{"compound": "product complex of the gas-phase protolysis Ru(MeCp)2 + HI → Ru(MeCp)I + MeCpH", "system": "singlet; MeCpH: 1-methylcyclopentadiene", "method": "ωB97X-D3(BJ)", "entropy at 298 K and 1 bar relative to the separated reactants [J/(mol K)]": -143.9, "total Hirshfeld charge on the first reactant's atoms [e]": 0.27}
{"compound": "the product complex of the gas-phase ligand exchange ReCl5 + AlI3 → ReCl4I + AlClI2", "system": "triplet", "method": "ωB97X-D3(BJ)", "entropy at 298 K and 1 bar relative to the separated reactants [J/(mol K)]": -176.3, "Cl-Al distance (additional bond between the two reactants) [Å]": 2.24, "Cl-Al Mayer bond order (additional bond between the two reactants)": 0.73, "total Hirshfeld charge on the first reactant's atoms [e]": 0.06, "net spin population on the first reactant's atoms": 1.74}
{"compound": "intermediate of the gas-phase ligand exchange Sc(Me-amd)3 + BH3 → ScH(Me-amd)2 + BH2N(C(CH3)(NCH3))(CH3)", "system": "singlet, with both the old and the new bonds; Me-amd: N,N'-dimethylacetamidinate", "method": "ωB97X-D3(BJ)", "entropy at 298 K and 1 bar relative to the separated reactants [J/(mol K)]": -173.5, "Sc-B distance (additional bond between the two reactants) [Å]": 2.56, "Sc-B Mayer bond order (additional bond between the two reactants)": 0.27, "Sc-H distance (additional bond between the two reactants) [Å]": 2.16, "Sc-H Mayer bond order (additional bond between the two reactants)": 0.18, "total Hirshfeld charge on the first reactant's atoms [e]": 0.25}
{"compound": "reactant complex of the gas-phase insertion Co(tmeda)Cl2 + SiF2 → Co(SiClF2)(tmeda)Cl", "system": "quartet; tmeda: tetramethylethylenediamine", "method": "ωB97X-D3(BJ)", "entropy at 298 K and 1 bar relative to the separated reactants [J/(mol K)]": -165.8, "total Hirshfeld charge on the first reactant's atoms [e]": 0.26, "net spin population on the first reactant's atoms": 2.99}